First-principles data

When AcGe3Rh(110) surface in Pm-3n, #223 is calculated with r²SCAN, the work function φ is 3.54 eV. We ran r²SCAN on Al2RhSr(041) surface in Cmcm, #63 and found that its work function φ is 3.41 eV. When La3Mo2N6(110) surface in I4/mmm, #139 is calculated with r²SCAN, the work function φ is 4.06 eV. When the (103) surface of LaGeSe in P4/nmm is calculated with r²SCAN, the work function φ is 3.99 eV. When B4Mn2SiW2(010) surface in Immm, #71 is calculated with r²SCAN, the work function φ is 4.52 eV. We ran r²SCAN on AlHgMg(10-10) surface in P-3m1, #164 and found that its work function φ is 3.81 eV. We ran r²SCAN on Bi4Rh3(31-1) surface in C2/m, #12 and found that its work function φ is 4.17 eV. When Au2Hf3N2(001) surface in Pmmn, #59 is calculated with r²SCAN, the work function φ is 4.13 eV. We ran r²SCAN on CuGaPt6(110) surface in Fm-3m, #225 and found that its work function φ is 5.01 eV. When CoGa5Sc(102) surface in P4/mmm, #123 (spin polarization neglected) is calculated with r²SCAN, the work function φ is 4.36 eV. We ran r²SCAN on Ir5Pt2(0001) surface in R-3m, #166 and found that its work function φ is 5.55 eV. We ran r²SCAN on Al2Ti(100) surface in Cmmm, #65 and found that its work function φ is 4.32 eV. We ran r²SCAN on DyPt3Si2(11-3) surface in C2/m, #12 and found that its work function φ is 4.49 eV. When the (101) surface of SmPt2Ge in Pnma is calculated with LDA, the work function φ is 3.37 eV. We ran r2SCAN+rVV10 on the (110) surface of Ti3N4 in Pm-3m and found that its work function φ is 4.26 eV. When AuBaBi(0001) surface in P6_3/mmc, #194 is calculated with r2SCAN+rVV10, the work function φ is 1.44 eV. When Ga5V2(001) surface in P4/mbm, #127 is calculated with r2SCAN+rVV10, the work function φ is 3.74 eV. When AcRaS2(105) surface in I4_1/amd, #141 is calculated with r²SCAN, the work function φ is 1.73 eV. We ran r²SCAN on Ca4Sb3Y(10-11) surface in P-31m, #162 and found that its work function φ is 3.00 eV. We ran r²SCAN on AlZr3(111) surface in Pm-3n, #223 and found that its work function φ is 3.56 eV. We ran r2SCAN+rVV10 on the (210) surface of HfCoP in Pnma (no spin) and found that its work function φ is 4.09 eV. When the (111) surface of HfNbAl2 in I4/mmm is calculated with r²SCAN, the work function φ is 4.09 eV. When GaNi10V3(11-2) surface in C2/m, #12 is calculated with r²SCAN, the work function φ is 5.00 eV. We ran PBEsol on Ba9O2Pd6(10-11) surface in R-3, #148 and found that its work function φ is 2.38 eV.